Simulation summary

HSE06 predicts that In$_3$AlGa$_2$As$_3$Sb$_3$ (space group No. 157) has a calculated smallest direct gap of 0.471 eV.
SCAN+rVV10 predicts that RbKH$_2$I$_4$ (space group No. 97) (uniaxial strain ∥ [100]: +3%) has a calculated smallest direct gap of 4.221 eV.
r2SCAN gives Sc$_2$CoSiGe (space group No. 12) a volume of 16 Å³ per atom.
HSE12s gives Na$_2$SiS$_3$ (space group No. 12) a calculated band gap of 3.4 eV.
PBEsol gives MgMn2GeO6 (space group R3) a volume of 10 Å³ per atom.
HSE06 gives Ba$_2$BiSbO$_6$ (space group No. 148) (+1% (0001) biaxial strain) a calculated band gap of 2.9 eV.
r2SCAN gives AlBiO$_3$ (space group No. 12) (+2% (001) biaxial strain) (remark: doubtful: two programs disagree under PBEsol) a hole mass (harmonic mean over directions) of 2.497 m_e.
r2SCAN gives Li$_2$HgGeS$_2$Se$_2$ (space group No. 42) a mean electron effective mass of 0.19 electron masses.